Calculations on CaNiRuGa2 (I-4m2) with r²SCAN yield a dNN(Ni–Ga) of 2.40 Å, a dNN(Ru–Ga) of 2.40 Å and a dNN(Ca–Ga) of 3.23 Å.
Calculations on RbTcF6 (R-3m) with r²SCAN yield a calculated smallest valence-to-conduction band separation at the same k-point of 0.34 eV.
Calculations on Sc2CuIn3 (Pmm2) with r²SCAN yield a V/N of 21 A^3/atom.
With r²SCAN, we obtain for Sc2AlB2 (Cmmm) an average interband ε₂ between 800 and 2500 nm of 21.
With r²SCAN, we obtain for TaNb2B2 (P4/mbm) a Vzz(Ta) of 5.54 ×10²¹ V/m², a tantalum electric field gradient (EFG) asymmetry parameter of 0.00, an unsigned quadrupole coupling constant (QCC) of Ta of 425 MHz, a highest nuclear quadrupole resonance frequency of tantalum of 91.0 MHz, a Vzz(Nb) of 1.43 ×10²¹ V/m² and a niobium electric field gradient (EFG) asymmetry parameter of 0.73.
With HSE, we obtain for CaSn2F6 (P-1) a calculated smallest valence-to-conduction band separation at the same k-point of 4.37 eV, a calculated energy gap including spin-orbit interaction of 4.28 eV and a calculated SOC-corrected minimum direct gap of 4.36 eV.
Calculations on Sr2CrPt4Ge3 (P-4m2) with r²SCAN yield a ⟨q_Bader⟩(Sr) of 1.42 e, a ⟨q_Bader⟩(Cr) of 0.83 e, a ⟨q_Bader⟩(Pt) of -1.11 e and a ⟨q_Bader⟩(Ge) of 0.26 e.
Calculations on Pd9CuBi2 (P4/mmm) with r²SCAN yield a reflectance at 450 nm of 64 %, a reflectance at 550 nm of 66 %, a reflectance at 633 nm of 66 % and a reflectance at 650 nm of 66 %.
With r2SCAN+rVV10 shifted to the HSE06 gap, we obtain for Cs2Sc2PaSe6 (C2/m) a long-wavelength index of refraction of 2.26, a high-frequency dielectric constant of 5.09, a real refractive index (589 nm) of 2.36, a Δn(λ → ∞) of 0.183, a birefringence at a wavelength of 589 nm of 0.229 and a direct optical absorption onset E_onset at 1 μm⁻¹ of 1.86 eV.
Calculations on inverse spinel nickel aluminate (P4_122) with r2SCAN+U yield a basal-plane hole effective mass of 14 m_0 and a hole effective mass along [001] of 5.5 m_0.
With r²SCAN, we obtain for RbSrTaO4 (P2_1/m) an effective mass of electrons at an angle of 13° to the crystallographic c axis of 0.68 m_0 and an electron effective mass perpendicular to that direction of 0.52 m_0.
With r2SCAN+rVV10, we obtain for 193Ir Mössbauer spectroscopy of Ba8IrAg2 (C2/m) an Ir isomer shift δ (vs. Ir metal) of 3.34 mm/s.
Calculations on Sc2Ni3Ru (R-3m) with r²SCAN yield an energy width ΔE of the hyperbolic window of 0.00 eV and an average interband ε₂ between 800 and 2500 nm of 58.
With r2SCAN+rVV10 shifted to the HSE06 gap, we obtain for Mg3CdCl8 (R-3m) a long-wavelength index of refraction of 1.74, a high-frequency dielectric constant of 3.02, a real refractive index (589 nm) of 1.76, a Δn(λ → ∞) of 0.032, a birefringence at a wavelength of 589 nm of 0.034 and an Abbe value of 49.
With r²SCAN, we obtain for Sc4Zn3Ga (R-3m) a magnetic moment per atom of 0.0 Bohr magnetons per atom.
Calculations on Mg2TiIr5B2 (P4/mbm) with r²SCAN yield a heat of formation of -0.7 eV/atom.
With r2SCAN+rVV10, we obtain for NaHgNpCl6 (P312) an energy above the ground-state hull of 124 meV/atom, a cohesive energy (E_coh) of 3.39 eV/atom, a crystallographic density Dx of 4.44 g/cm^3 and a SOC-corrected formation energy of -1.747 eV/atom.
Calculations on Ta5Nb4Rh2 (C2/m) with r²SCAN yield an unscreened Drude plasma frequency ħω_p of 4.22 eV, a minimum unscreened plasma energy over polarizations of 3.50 eV, a lowest bulk plasmon energy of 21.64 eV, a negative of the ratio of the real to the imaginary part of the permittivity at 633 nm of 0.36, a solar absorptance of an opaque sample of 32 % and a daylight transmittance of a 10 nm film of 17 %.
With r²SCAN, we obtain for KPu2S6 (Immm) an absolute value of the spin moment μS at the Pu site (SOC included) of 4.22 Bohr magnetons and a spin contribution to the total magnetic moment with SOC of 8.68 μB per formula unit.
Calculations on Hf4Ni3Pd (Pmm2) with r²SCAN yield a partial DOS of Hf 5d states at EF per eV and Hf atom of 0.72, a partial DOS of Ni 3d states at EF per eV and Ni atom of 0.23 and a partial DOS of Pd 4d states at EF per eV and Pd atom of 0.099.
Calculations on Ag4S2F (Cmcm) with r²SCAN yield an ε1 at 633 nm of 2.8 and an ε″(633 nm) of 1.7.
With r²SCAN, we obtain for Sr2Cu3Si2 (C2/m) a number of electrons in occupied 3d states per Cu atom of 9.7, a band center ε_3d − EF of occupied Cu states of -3.54 eV, a number of electrons in occupied 3p states per Si atom of 3.7 and a band center ε_3p − EF of occupied Si states of -3.08 eV.
With HSE, we obtain for CsAgTcBr6 (P312) a calculated band gap of 2.2 eV.
Calculations on Sr2CaAl2Ge2 (Immm) with r²SCAN yield a Drude plasma energy ħΩ_p of 2.34 eV, a square root of the mean-square Fermi velocity of 4.51 ×10⁵ m/s, a ρ0 × λ of 43.1 ×10⁻¹⁶ Ω m², a ħω_p,min of 0.77 eV, a maximum plasma energy ħω_p of 2.89 eV and a resistivity scaling figure of merit ρλ for the best axis of 25.6 ×10⁻¹⁶ Ω m².